DFT results

Q: What does transition-state theory on r2SCAN+rVV10 give for the reaction Ge2H6(g) → GeH3* + GeH3* (dissociative adsorption; GeH3 goes to the Si atom and GeH3 to the Ge atom) at the two atoms of one dimer (bare Si and bare Ge) on H/Si(001)-(2×1), H-covered everywhere but the reaction site (A = 2.36 nm² per surface cell) (remark: this method missed its lab check on barriers; a lower path may exist)?
A: The log10(k/s⁻¹) from the adsorbed state at 800 °C is 9.3 and the log10(k/s⁻¹) from the adsorbed state at 1000 °C is 9.9.

Q: What does r2SCAN (VASP) give for Tl replacing Ge at the coherent twin interface with (111) twin plane in Ge (germanium) in Fd-3m (-1 charge state, referenced to the corresponding site in the bulk) (remark: not checked against measurements)?
A: The site energy at 1.2 Å from the fault center (hexagonal stacking) is -0.034 eV, the site energy at 2.1 Å from the fault center (cubic stacking) is 0.006 eV, the site energy at 4.5 Å from the fault center (cubic stacking) is 0.006 eV and the site energy at 5.3 Å from the fault center (cubic stacking) is 0.004 eV.

Q: What does r2SCAN+rVV10 give for tetragonal (P42/nmc) Hf0.5Zr0.5O2 with Ge on 9.38% of the cation sites (stress-free, one quasi-random Zr15Hf14Ge3O64 cell)?
A: The O effective coordination number is 2.9 and the mean bond length of oxygen atoms is 2.077 Å.

Task: estimate the r2SCAN+rVV10 result for regular hafnium-oxygen bond near the interface of amorphous HfO2 on amorphous In2O3 (2.0 Å into the amorphous HfO2 from interface 1, total charge 0, reaction: among the atoms of Hf-O + HF, a step that breaks O-H and forms O-H) (remark: one path at one site in one model; a more direct path may be much lower; not checked against measurements).
Answer: forward activation energy 0.74 eV and reverse barrier 0.23 eV

Task: estimate the rev-vdW-DF2 result for an ordered monolayer of the silanetriol C7H10O3Si (O-H* + R-Si(OH)3 → O-Si(OH)2R* + H2O, R = benzyl) on α-cristobalite SiO2(101) with 4.9 single silanols per nm² (4.9 molecules per nm², 2 per cell) (remark: this kind of calculation missed its lab check; such changes were mostly too negative; the silanes aren't cross-linked).
Answer: WF shift vs. uncoated substrate (flat-band vacuum-level step) 0.00 eV

Q: What does r2SCAN give for an O atom (of a hydroxyl; neighbours Zn at 2.05 Å (which has 4 O), In at 2.21 Å (6 O), Zn at 2.30 Å (5 O); H at 0.996 Å; 1.0 Å from the defect) at interstitial H (charge +1; as a hydroxyl; nearest metals Zn at 2.4 Å, In at 2.7 Å, In at 2.7 Å, Zn at 2.8 Å and In at 2.9 Å) in amorphous oxide of In and Zn in the atomic ratio 2:1 (remark: not checked against measurements; a learned potential made the glass; includes a lasting rearrangement of the glass; without the cell's charged background, about 0.2 eV higher per unit of positive charge; with the core hole its sign may differ)?
A: The initial-state O 1s core-level binding energy shift relative to the O average in the defect-free film is 0.65 eV and the initial-state chemical shift of the O 1s XPS binding energy from the same atom's defect-free value is 0.58 eV.

Q: What does HSE06 give for a H_i center in zinc-blende cadmium telluride (global-minimum configuration found for each charge state) (remark: not checked against measurements)?
A: The relaxation volume ΔV_rel of the +1 charge state, Fermi energy at the valence band edge is 22.4 Å^3, the V_rel (q = +1, EF = CBM) is 36.2 Å^3, the strain derivative of the defect formation energy, dE_f/dε, for biaxial tension in the (001) plane, q = +1, EF at the VBM is -39 meV/%, the lowest slope of formation energy vs. tensile strain among defect orientations, uniaxial stress along [110], charge +1, Fermi level at the valence band maximum is -24 meV/% and the max ∂E_form/∂ε for [110] uniaxial stress, tension positive, maximum taken over orientations, charge state q = +1, εF = VBM is -15 meV/%.

Task: estimate the B2GP-PLYP-D3(BJ)//ωB97X-D3(BJ) result for Cl⁻ formation from gaseous WH2Cl by electron-induced ion-pair dissociation, leaving a rearranged WH2⁺ fragment (remark: not checked against measurements).
Answer: thermochemical onset at 0 K 9.28 eV

Task: estimate the rev-vdW-DF2 result for the NiAl(110) slab with one As atom substituted at the Al site 2.1 Å below its Al/Ni-terminated surface.
Answer: signed vertical distance of As above the clean slab's top atoms -2.11 Å, off-center displacement of As 0.02 Å, r(As–nearest Ni) 2.37 Å, q_Bader(As) -0.27 e and greatest distance moved by a host atom 0.11 Å

Q: What does PBEsol on rescaled r2SCAN geometries give for a free-standing (010) nanofilm (thickness 1.84 nm) of NiSi (nickel monosilicide) in Pnma (11-layer slab at 300 K, current in the [100] direction) (remark: not checked against measurements)?
A: The ballistic electrical conductance per unit width with a rigid -0.2 eV shift of the Fermi level is 12.8 G₀/nm, the ballistic electrical conductance per unit width with a rigid -0.1 eV shift of the Fermi level is 13.3 G₀/nm, the ballistic electrical conductance per unit width with a rigid +0.1 eV shift of the Fermi level is 14.3 G₀/nm and the ballistic electrical conductance per unit width with a rigid +0.2 eV shift of the Fermi level is 14.0 G₀/nm.

Q: What does ωB97M-V//ωB97X-D3(BJ) give for gaseous MoCpH(CO)3 (name: tricarbonyl(cyclopentadienyl)hydridomolybdenum)?
A: The C 2p character of the added electron's orbital after structural rearrangement of the anion is 54 %, the Mo 4d character of the added electron's orbital after structural rearrangement of the anion is 19 %, the O 2p character of the added electron's orbital after structural rearrangement of the anion is 11 %, the H 1s character of the added electron's orbital after structural rearrangement of the anion is 6 %, the proportion of the rearranged anion's extra-electron orbital not accounted for by shells occupied in the isolated atoms is 5 % and the rms radius of the added electron's orbital after rearrangement of the anion is 2.3 Å.

Task: estimate the r2SCAN ΔSCF on r2SCAN+rVV10 geometries result for a surface O atom (bonded to 3 Al; accepting an H bond from O; 2.9 Å below the adsorbate-free surface's top heavy atom) beside intact adsorbed WOCl4 on amorphous Al2O3 with 7.2 OH per nm² (coverage 0.90 per nm²) (remark: its lab check passed, but had no case like this; one small patch, and a learned potential made the glass; the surface is metastable, as it has a lower form; a bond of the surface opens).
Answer: O 1s core-level binding energy (CLBE, from the surface's pre-adsorption vacuum level, aligned to one measured peak) 535.85 eV, O 1s binding energy shift relative to the substrate peak -0.18 eV, O 1s core-level shift excluding final-state screening, relative to the same line of the substrate -0.19 eV and final-state contribution to the O 1s core-level shift relative to the substrate peak 0.01 eV

Task: estimate the rev-vdW-DF2 result for *CH3CHCH → *CH3CCH + *H on Al3Ta(110) (Al-terminated).
Answer: C-H bond length in the transition state (breaking bond) 1.60 Å, modulus of the imaginary harmonic frequency of the transition structure on a rigid slab 748 cm^-1, Q_ads^TS (Bader, net) -2.00 e and zero-point vibrational energy correction to the forward reaction barrier -0.17 eV

Task: estimate the one-shot HSE06 on r2SCAN+rVV10 orbitals and geometries result for a free-standing (100) slab of polar orthorhombic (Pca21) Hf0.5Zr0.5O2 with 6 cation layers (polar axis c, Hf and Zr in alternate planes, 1×2 cell, bare, doped with 2 Gd for Hf and 1 O vacancy per 51 Å² cell, dopants in the outermost cation layer at the face with the lower vacuum level before doping) (remark: not checked against measurements; the doped film is only metastable; the k-mesh can miss a band edge; 4f levels left out).
Answer: ionisation energy (face with the higher vacuum level before doping) 8.36 eV, ionisation energy (face with the lower vacuum level before doping) 6.84 eV, electron affinity (face with the higher vacuum level before doping) 3.52 eV, electron affinity (face with the lower vacuum level before doping) 2.00 eV and calculated band gap Eg (counting any surface states) 4.84 eV

Task: estimate the LDA result for rock salt Al0.75Sc0.25N with Ga on 25% of the cation sites (stress-free, one quasi-random Al24Sc12Ga12N48 cell).
Answer: a 4.177 Å

Q: What does r2SCAN on HSE06 geometries give for the Al_Si-Ni_i associate in diamond cubic silicon (charge 0, spin 1/2, about Cs symmetry, nucleus: Si with 4 Si at 2.34 to 2.36 Å, 4.48 Å from the atom with the most spin, mean of 2 alike) (remark: rough, as it's sensitive to the k-mesh; the isotropic part lacks core polarization)?
A: The ²⁹Si a_iso is -5.53 MHz and the anisotropic ²⁹Si hyperfine constant b (A∥ = a + 2b) is -2.43 MHz.

Task: estimate the r2SCAN + dilute-defect thermodynamics with r2SCAN vibrations result for a v_Si center in W5Si3 (pentatungsten trisilicide) in I4/mcm (Wyckoff site with multiplicity 8 and point symmetry m.2m) (remark: this method missed its lab check on diffusion in compounds).
Answer: log10 of the equilibrium defect concentration per lattice site at 400 °C in the stoichiometric crystal -12.5, log10 of the equilibrium defect site fraction (per lattice site) at 400 °C, 0.2 at.% Si excess -16.3 and log10 of the equilibrium defect site fraction (per lattice site) at 400 °C, 0.2 at.% W excess -11.0

Q: What does r2SCAN+rVV10 give for BMe3 adsorbed on Ru(0001), with a full layer of H in fcc hollows (coverage 0.99 per nm², intact) (remark: not checked against measurements)?
A: The Ead (negative values indicate attraction to the surface) is -0.43 eV.

Q: What does harmonic transition-state theory on optB88-vdW//rev-vdW-DF2 give for the process Mo(NH3)Cl4(a) → Mo(HCl)(NH2)Cl3(a) on a β-Mo2N(001) slab terminated by Mo/N (remark: the same calculation in rev-vdW-DF2 missed its lab check on barriers)?
A: The log10 of the forward rate coefficient in s⁻¹ at 200 °C is -1.3, the log10 of the forward rate coefficient in s⁻¹ at 300 °C is 1.1, the log10 of the forward rate coefficient in s⁻¹ at 400 °C is 2.7 and the lg(k_rev/s⁻¹) at 300 °C is 10.2.

Q: What does r2SCAN + Boltzmann transport with a constant relaxation time give for damiaoite (PtIn2) (after r2SCAN structural relaxation) (remark: this method missed its lab check on Hall coefficients for a constant mean free path)?
A: The low-field ordinary Hall constant at 295 K (positive if hole-like) is 1.35 ×10⁻¹⁰ m³/C.

Q: What does harmonic transition-state theory on optB88-vdW//rev-vdW-DF2 give for *SiBrI → *SiI + *Br on NbSi2(10-12) (Si-terminated) (remark: the same calculation in rev-vdW-DF2 missed its lab check on barriers)?
A: The log10 of the forward rate coefficient in s⁻¹ at 200 °C is 10.9, the log10 of the forward rate coefficient in s⁻¹ at 300 °C is 11.1 and the log10 of the forward rate coefficient in s⁻¹ at 400 °C is 11.3.

Q: What does BEEF-vdW on rev-vdW-DF2 geometries give for an ordered monolayer of the phosphonic acid C11H25O4P (R-PO(OH)2 → RPO3H* + H*, R = 11-hydroxyundecyl, H* on a surface anion) on clean (001) surface of monoclinic HfO2 (3.79 × 10¹⁴ molecules/cm², 1 per cell) (remark: not checked against measurements; includes a rearrangement of the surface)?
A: The SAM formation energy per molecule vs the unfunctionalized surface and gas-phase precursor (negative if exothermic) is -3.33 eV.

Q: What does r2SCAN+rVV10//rev-vdW-DF2 give for the reaction MoOCl4* + H* → MoOCl3* + HCl* on Mo(110) precovered with 10.7 H per nm² (1.12 nm² cell) (remark: the same calculation in rev-vdW-DF2 missed its lab check on clean surfaces' barriers; an adsorbed state may be short-lived; it may split as it lands; the layer rearranges into a higher form than its reference, and a lower one may exist; only an estimate, as no saddle converged)?
A: The energy barrier measured from the isolated adsorbed reactants is 2.24 eV.

Task: estimate the r2SCAN+rVV10//rev-vdW-DF2 result for the reaction Rh(CH2CHCCH2)(Cp)* → Rh(Cp)* + CH2CHCCH2* on Rh(211) (remark: the same calculation in rev-vdW-DF2 missed its lab check; the slab's lower magnetic state isn't used).
Answer: energy barrier for the surface reaction from the adsorbed initial state 0.07 eV